Calculated properties

At the HSE06-D3(BJ)//r2SCAN+rVV10 with a ωB97M-V cluster correction level, the etch step (*O)3SiF + HF(g) → (*O)2SiF2 + *OH (HF breaking the Si-O back bond, with a neighbouring group of the surface as the proton's relay) on low-cristobalite SiO2(101) with 4.9 NH2 per square nanometre (1.63 nm² cell) (remark: not checked against measurements; the surface is metastable, as it has a lower form) shows an adsorption energy before reaction (negative if bound) of -0.63 eV and a reaction energy (from the separated reactants to the product) of -0.31 eV.